Calculated properties

Calculations on a substitutional manganese impurity at the titanium site (MnTi) in rutile TiO₂ [P4₂/mnm, No. 136] (μ_tot(q = 0) = 3 μB, μ_tot(q = -1) = 4 μB) with r2SCAN (remark: depends on the cell's size; from an extrapolated curve; such barriers missed their lab check, and real ones can be far lower) yield a classical activation energy for electron capture at charge 0, from the CC diagram of 0.01 eV. Calculations on a calcium monovacancy (VCa) in fluorite CaF₂ (μ_tot(q = 0) = 0 μB, μ_tot(q = -1) = 1 μB) with HSE06 (remark: a lower electronic state was found; one vibration describes it poorly; such barriers missed their lab check, and real ones can be far lower) yield a classical hole-capture energy barrier from the crossing of the configuration-coordinate curves, initial charge -1 of 0.35 eV and a Marcus activation energy for hole capture by the defect in charge state -1 of 0.36 eV. With HSE06, we obtain for a substitutional calcium impurity at the gallium site (CaGa) in monoclinic Ga₂O₃ (at the Ga site with 6 O neighbors (average distance 2.00 Å), spin moment 2 μB in the +1 charge state and 1 μB in the 0 charge state, with the 0 charge state in a metastable structure) (remark: the carrier changes its orbital on the way; the host also self-traps holes; from an extrapolated curve; such barriers missed their lab check, and real ones can be far lower) a classical hole-capture energy barrier from the crossing of the configuration-coordinate curves, initial charge 0 of 0.07 eV and a Marcus activation energy for hole capture by the defect in charge state 0 of 0.08 eV. With HISS, we obtain for a phosphorus–vacancy defect pair (PGe–VSi) in zincblende SiGe (atomically ordered alloy, net magnetization 2 μB/cell (q = -1), 1 μB/cell (q = -2)) (remark: the spin is unsure; from an extrapolated curve; such barriers missed their lab check, and real ones can be far lower) a classical activation energy for electron capture at charge -1, from the CC diagram of 0.00 eV.